DFT results

Task: estimate the PBEsol on HSE06 geometries result for a pair made of a nitrogen-on-oxygen substitution and a germanium-on-silicon substitution in alpha-quartz SiO₂ (charge +1, spin 1, about C1 symmetry, nucleus: Ge with 3 O at 1.70 to 1.71 Å and 1 N at 1.90 Å, part of the defect, 1.9 Å from the atom with the most spin).
Answer: quadrupole coupling eQVzz/h of ⁷³Ge -46.3 MHz and net spin on the atom (in its Voronoi cell) -0.003 electrons